Calculated properties

According to HSE, a nearest-neighbor Be_Al–S_N pair in wurtzite AlN (charge +1, spin 1/2, about Cs symmetry, nucleus: Be with 2 N at 1.63 Å and 1 S at 2.04 Å, part of the defect, 2.5 Å from the atom with the most spin) has an isotropic part of the beryllium-9 hyperfine coupling tensor of 1.74 MHz, an axial hyperfine constant (A∥ − a_iso)/2 of the ⁹Be nucleus of -0.67 MHz, a ⁹Be nuclear quadrupolar coupling constant C_Q of -2.16 MHz, an asymmetry of the EFG tensor of 0.75, an atomic spin population (Voronoi partitioning) of 0.011 electrons and a s-orbital spin population in the atom's PAW sphere of -0.001 electrons.
At the ωB97M-V//r2SCAN+rVV10 level, the reaction PH3(g) → PH2* + H* (dissociative adsorption) at two neighbouring top atoms (bare Si and bare Si) on 4H-SiC(0001) that is otherwise covered with H (0.98 nm² cell) (remark: r2SCAN+rVV10 missed its lab check on barriers; a spin crossing wasn't calculated) shows an activation energy with respect to the adsorbed reactant of 0.10 eV and an activation energy for the back reaction of 2.52 eV.
According to r²SCAN, I-doped ZnTe (F-43m, 5.6×10²⁰ cm⁻³, 3.12% of Te sites substituted) (periodic array of neutral dopants, at the undoped r2SCAN+rVV10 lattice, no spin-orbit coupling) (remark: the same calculation in HSE06 missed its lab check; the sampled k-points may miss some valleys) has an increase in the absorption threshold energy on adding the same number of electrons to the undoped host in jellium of 0.623 eV, a Drude effective mass of the pure host with as many conduction electrons on a homogeneous positive background of 0.251 mₑ and an intraband plasma frequency of the pure host at equal electron doping with a homogeneous neutralizing background of 1.75 eV.
According to r2SCAN+rVV10, the reaction Si-O + H2 → Si-H + H-O of one molecule with one Si-O bond in borosilicate glass (Si30B8O72 model, Si:B = 15:4) (at one 1.62 Å bond picked for a low transition state, with the attacked Si bonded to 4 O, and the leaving O to 1 B and 1 Si at an angle of 136° to the bond) (remark: this method missed its lab check on reaction energies; the glass is a bond-switching model) has a Δ_rG at 25 °C and gas partial pressures of 1 bar each of 1.42 eV, a Δ_rG at 400 °C and gas partial pressures of 1 bar each of 1.89 eV and a Δ_rG at 900 °C and gas partial pressures of 1 bar each of 2.52 eV.
According to PBEsol + transition-state theory with r2SCAN vibrations, interstitial Si in TiSi2 (Cmcm) (remark: the same calculation in r2SCAN missed its lab check on diffusion in compounds) has a log₁₀ of the defect's own diffusivity parallel to c (cm²/s, not multiplied by defect concentration) at 300 °C of -10.1.
At the rev-vdW-DF2 level, on-surface decomposition Al(N(CH3)2)* → Al* + N(CH3)2* over Al/Ru-terminated RuAl(110) (remark: this method puts whole depositions too far uphill) shows a reaction energy with each species adsorbed separately of 0.35 eV.
At the HSE06 on r2SCAN geometries level, an In atom (bonded to 5 O at 2.04 to 2.22 Å) in amorphous In-Ga-Zn-O (In:Ga:Zn = 1:4:1) (defect-free, quenched sample 3) (remark: such values missed their lab check, which had only other elements; a learned potential made the glass) shows a ¹¹⁵In NMR quadrupolar coupling parameter C_Q of 135 MHz.
According to PBEsol on rescaled r2SCAN geometries, the Cu-Cl complex (substitutional Cu and off-center substitutional Cl on two Ru sites) in Ru (P63/mmc) (96-site supercell) (remark: not checked against measurements; may include binding to the vacancy beside Cl; only an order of magnitude, with no vibrational entropy) has a common logarithm of the equilibrium pair formation constant at 100 °C (pairs over the product of unbound solutes, each normalised per host atom, at infinite dilution) of 5.7 and a common logarithm of the equilibrium pair formation constant at 400 °C (pairs over the product of unbound solutes, each normalised per host atom, at infinite dilution) of 3.6.
At the HSE06+D3(BJ)//r2SCAN+rVV10 level, Fe_4/β-Si3N4(0001) (bare surface) (lowest form found, unreacted with the surface) (remark: the same calculation in r2SCAN+rVV10 missed its lab check; the surface is metastable, as it has a lower form) shows an E_b/n relative to isolated adatoms (positive = attractive) of -0.27 eV, a cohesive energy per atom of the adsorbed cluster, including its bonding to the surface, vs. free atoms (positive = bound) of 4.09 eV and an energy required to break up into separate 2- and 2-atom clusters on the surface of 0.35 eV.
At the harmonic transition-state theory on RPBE//rev-vdW-DF2 level, SiHCl3(ad) → SiCl3(ad) + H(ad) on Ni/Si-terminated NiSi(111) precovered with PF3 at 2.6 × 10¹⁴ cm⁻² (1.16 nm² cell) (remark: may be too fast, as any rise to the separated fragments isn't counted; the reactant is unbound in this method, so this means little) shows a log10 of the forward rate coefficient in s⁻¹ at 200 °C of -3.0, a log10 of the forward rate coefficient in s⁻¹ at 300 °C of -0.4 and a log10 of the forward rate coefficient in s⁻¹ at 400 °C of 1.4.
At the PBEsol on HSE06 geometries level, a nearest-neighbor F_O–Y_Zr pair in ordered Hf0.5Zr0.5O2 (Pc) (polar orthorhombic phase, Hf and Zr in alternate (001) planes, charge -1, spin 1/2, on the O site with 1 Hf and 2 Zr at a mean 2.11 Å, about C1 symmetry, nucleus: O with 2 Zr at 2.01 to 2.21 Å and 1 Hf at 2.08 Å, 2.21 Å from the atom with the most spin) (remark: this charge is never the stable one) shows a ¹⁷O A_iso of -3.30 MHz, an anisotropic ¹⁷O hyperfine coupling constant b (A∥ = a + 2b) of -2.85 MHz, a ¹⁷O quadrupolar coupling constant C_Q of 1.43 MHz and an atomic spin population (Voronoi partitioning) of 0.048 electrons.
At the r2SCAN+rVV10 on rescaled rev-vdW-DF2 geometries level, As in place of one Si atom 5.6 Å below the Si-terminated ZrSi2(021) surface (axes c < a < b) (remark: the same calculation in rev-vdW-DF2 missed its lab check on pure metals) shows an E_subst for As replacing Si, with μ(As) = E(AsH3, gas) − (3/2)E(H2, gas) and μ(Si) = E(solid Si) per atom of -0.62 eV.